Computed values

| Crystal | Space group | Functional | Result |
|---|---|---|---|
| CaCl$_2$N$_2$ | No. 12 | r2SCAN+rVV10 | electron effective mass at 2° from the a axis 1.2 mₑ; m$_e$* along b 2.1 mₑ; m$_e$* (2° from c*) 6.1 mₑ |
| CrSiO2 | P2/c | r2SCAN+U | bulk elastic modulus 152 GPa |
| Hf4RhGa | I422 | r²SCAN | ratio of absorption cross-section to particle volume for a small sphere suspended in water at wavelengths of 400 to 700 nm 17 μm²/μm³; ratio of absorption cross-section to particle volume for a small sphere suspended in water at wavelengths of 700 to 1350 nm 3.8 μm²/μm³ |
| MnTe2 | R-3m | r2SCAN+rVV10 | PDOS(E$_F$) of manganese 3d orbitals per eV per atom of Mn 0.26; PDOS(E$_F$) of tellurium 5s orbitals per eV per atom of Te 0.011; PDOS(E$_F$) of tellurium 5p orbitals per eV per atom of Te 0.50 |
| Mg(VO)$_2$(PO$_4$)$_2$·4H$_2$O | No. 87 | HSE06 | calculated band gap 3.86 eV |
| AsN$_2$PTi$_4$ | No. 187 | r²SCAN | volume per atom 12.5 Å3/atom |
| LaLi$_3$Se$_6$U$_2$ | No. 12 | r²SCAN | volume per atom 25.2 Å3/atom |
| Cl$_6$Na$_2$TlU | No. 146 | r2SCAN+U | VB1–VB2 splitting in the spin channel of the VBM 0.00 eV; energy separation between the spin-up and spin-down valence-band maxima 2.40 eV |
| Mg$_2$MoPd$_9$ | No. 123 | r²SCAN | PDOS(E$_F$) of molybdenum 4d orbitals per eV per atom of Mo 1.28; PDOS(E$_F$) of palladium 4d orbitals per eV per atom of Pd 0.56 |
| BPd$_2$RuY | No. 123 | r²SCAN | formation energy per atom -0.64 eV/atom |
| F$_9$Ga$_2$Rb$_3$ | No. 194 | r²SCAN | calculated direct band gap 6.95 eV |
| Mo$_4$Ta$_2$TiW$_2$ | No. 12 | r²SCAN | elastic stiffness C44 76.9 GPa; elastic stiffness C55 131 GPa; elastic stiffness C66 94.7 GPa; elastic stiffness C15 -5.0 GPa; elastic stiffness C25 3.8 GPa; elastic stiffness C35 -9.5 GPa |